Computed values

Compound & Space group & Method & Result \\
\hline
Sr₃MgRe₂N₆ & P3̄m1, no. 164 & DFT (r2SCAN) & mh (∥ ab) 0.95 mₑ; hole mass parallel to the c-axis 11 mₑ \\
K(NH3)2I & C2/c & r2SCAN+rVV10 & m*h,b 1.8 mₑ; hole effective mass at 14 degrees from the direction perpendicular to the ab plane 8.8 mₑ; mh at 14° to [100] 13 mₑ \\
Cs₂BaPu₂O₇ & I4/mmm, no. 139 & DFT (r2SCAN) & mh (∥ ab) 6.5 mₑ \\
Tl2Co3Br8 & C2/m & r2SCAN+U+rVV10 & m*h (12° off [101̄]) 0.97 mₑ; m*h,b 2.0 mₑ; hole effective mass at 32 degrees from the direction perpendicular to the ab plane 2.7 mₑ \\
Cs₃MnBr₅ & I4/mcm, no. 140 & r2SCAN+U+rVV10 & mh (∥ ab) 4.3 mₑ; hole mass parallel to the c-axis 6.3 mₑ \\
Ca2MnSe3 & Cmcm & r2SCAN+rVV10 & hole mass parallel to the c-axis 1.7 mₑ; m*h,b 4.7 mₑ; hole effective mass along [100] 17 mₑ \\
HPO3 & P21/c & r2SCAN+rVV10 & hole mass parallel to the c-axis 1.3 mₑ; m*h,b 6.9 mₑ \\
PbCeWO₆ & P3̄1c, no. 163 & DFT (r2SCAN) & mh (∥ ab) 0.78 mₑ; hole mass parallel to the c-axis 0.71 mₑ \\
Na₂Mn₂(C₂O₄)₃·2H₂O & P2₁/c, no. 14 & r2SCAN+U+rVV10 & m*h,b 36 mₑ \\
SnRuSbO₆ & P4₂nm, no. 102 & DFT (r2SCAN) & mh (∥ ab) 2.5 mₑ \\
GdInI & P3̄m1, no. 164 & r2SCAN+rVV10 & mh (∥ ab) 0.76 mₑ; hole mass parallel to the c-axis 1.2 mₑ \\
Mn(AsF₆)₂ & P1̄, no. 2 & r2SCAN+U+rVV10 & mh at 2° to [100] 28 mₑ \\
BaPdWO₆ & P312, no. 149 & DFT (r2SCAN) & mh (∥ ab) 1.4 mₑ; hole mass parallel to the c-axis 3.4 mₑ \\
In(IO3)2(OH)·H2O & P-1 & r2SCAN+rVV10 & m*h (15° off [111̄]) 4.2 mₑ; m*h (9° off [111]) 9.8 mₑ; m*h (15° off [11̄0]) 21 mₑ \\
K2Zr(NH2)6 & R-3c & DFT (r2SCAN) & mh (∥ ab) 3.7 mₑ; hole mass parallel to the c-axis 1.1 mₑ \\
AcZn2VN4 & I-42m & DFT (r2SCAN) & mh (∥ ab) 0.61 mₑ; hole mass parallel to the c-axis 1.4 mₑ \\